Computed values

Calculations on interstitially incorporated Ru in amorphous Si3N4 (in charge state +4, E_F = (E_VBM + E_CBM)/2, averaged over the most favourable site per cell) with r2SCAN+rVV10 on r2SCAN geometries (remark: not checked against measurements; a learned potential made the glass; charge or spin leaves the guest in some cells; the guest binds to a flaw of the glass in some cells) yield a solution energy (against bulk Ru) of 8.41 eV and a solution energy (against a free Ru atom) of 1.74 eV.
With RPBE on r2SCAN geometries, we obtain for interstitial Nb (Nb_i) in titanium disilicide [Fddd] (remark: not checked against measurements; a lower, disordered structure isn't counted; it pushes an atom of Ti off its site) a solution energy (against bulk Nb) of 2.59 eV.
Calculations on interstitial Mg (Mg_i) in tantalum disilicide [P6222] with RPBE on r2SCAN geometries (remark: not checked against measurements; it pushes an atom of Si off its site) yield a solution energy (against bulk Mg) of 5.11 eV.
Calculations on one triplet O2 molecule in hydrogenated amorphous silicon nitride (SiN:H) with 20% H (modelled as Si44N62H26) (at one cell's lowest site, centred 2.2 Å from the nearest atom of the undisturbed glass, closest contact O to H 2.39 Å) with PBE0-D3(BJ) on r2SCAN+rVV10 geometries (remark: not checked against measurements; the glass is a bond-switching model; the search can miss sites where the gas takes an electron or reacts) yield a solution energy (from the free gas, negative if bound) of 0.07 eV.
Calculations on interstitial F (F_i) in titanium monosilicide [Pnma] (most favorable position, F surrounded by 4 Ti and 4 Si atoms, supplied by HF decomposition with H2 evolution) with r2SCAN meta-GGA (remark: not checked against measurements) yield a solution energy (without zero-point energy) of 2.26 eV and a solution energy (with zero-point energy) of 2.21 eV.
With PBEsol on r2SCAN geometries, we obtain for an extra Bi atom in FSG dielectric (SiOF) (7% F) (in charge state +3, E_F = (E_VBM + E_CBM)/2, averaged over the most favourable site per cell) (remark: not checked against measurements; the glass is a bond-switching model) a solution energy (against bulk Bi) of 7.27 eV and a solution energy (against a free Bi atom) of 4.36 eV.
Calculations on interstitial Ni in organosilicate glass (SiCOH) with a CH3/Si ratio of 2/3 (in charge state +1, E_F = (E_VBM + E_CBM)/2, averaged over the most favourable site per cell) with HSE06 on r2SCAN geometries (remark: not checked against measurements; the glass is a bond-switching model) yield a solution energy (against a free Ni atom) of -1.88 eV.
Calculations on an interstitial Na in porous organosilicate glass (SiCOH) (methyl:Si ratio 2:3) (charge state q = 0, lowest-energy site per supercell, averaged over supercells) with HSE06 on r2SCAN geometries (remark: not checked against measurements; the glass is a bond-switching model) yield a solution energy (against a free Na atom) of -0.16 eV.
Calculations on H trapped at a vacancy of Os in OsAl [Pm-3m] (H next to 1 Os and 4 Al, including the vacancy's formation, H taken from H2 gas, removed Os referred to the pure element) with r2SCAN meta-GGA (remark: not checked against measurements) yield a solution energy (without zero-point energy) of 1.31 eV and a solution energy (with zero-point energy) of 1.37 eV.
With PBEsol on r2SCAN geometries, we obtain for an extra Ti atom in amorphous TaN (relaxed from the largest voids, mean over sites) (remark: not checked against measurements; a learned potential made the glass) a solution energy (against bulk Ti) of -1.45 eV.
With RPBE on rescaled r2SCAN geometries, we obtain for B trapped at a vacancy of Si in NiSi [Pnma] (B next to 6 Ni and 2 Si, including the vacancy's formation, B taken from B2H6 with release of H2, removed Si referred to the pure element) (remark: not checked against measurements) a solution energy (without zero-point energy) of 1.53 eV and a solution energy (with zero-point energy from r2SCAN) of 1.16 eV.
With PBEsol on rescaled r2SCAN geometries, we obtain for the bound Cl–vacancy pair, with the vacancy on the Al site, in nickel monoaluminide [Pm-3m] (Cl adjacent to 8 Ni and 5 Al, including the cost of creating the Al vacancy, relative to gas-phase Cl2 and pure aluminum) (remark: not checked against measurements) a solution energy (without zero-point energy) of 3.55 eV and a solution energy (with zero-point energy from r2SCAN) of 3.56 eV.
Calculations on interstitially incorporated Mg in amorphous MgSiO3 (in charge state +2, E_F = (E_VBM + E_CBM)/2, averaged over the most favourable site per cell) with r2SCAN+rVV10 on r2SCAN geometries (remark: not checked against measurements; a learned potential made the glass; the glass settled further in some cells) yield a solution energy (against bulk Mg) of -2.50 eV and a solution energy (against a free Mg atom) of -4.32 eV.
With DD-PBE0 on r2SCAN geometries, we obtain for interstitially incorporated La in amorphous ZrO2 (in charge state +3, E_F = (E_VBM + E_CBM)/2, averaged over the most favourable site per cell) (remark: not checked against measurements; a learned potential made the glass; this method may prefer other sites) a solution energy (against a free La atom) of -10.34 eV.
With RPBE on rescaled r2SCAN geometries, we obtain for P trapped at a vacancy of Al in TiAl [P4/mmm] (P next to 8 Ti and 4 Al, including the vacancy's formation, P taken from P2 gas, removed Al referred to the pure element) (remark: not checked against measurements; run without spin, though r2SCAN would give the crystal moments) a solution energy (without zero-point energy) of -1.05 eV and a solution energy (with zero-point energy from r2SCAN) of -1.04 eV.
Calculations on interstitial H (H_i) in divanadium nitride [P-31m] (ground-state configuration, H adjacent to 6 V and 2 N, H2 gas as the H reservoir) with r2SCAN meta-GGA (remark: not checked against measurements) yield a solution energy (without zero-point energy) of -0.08 eV and a solution energy (with zero-point energy) of -0.04 eV.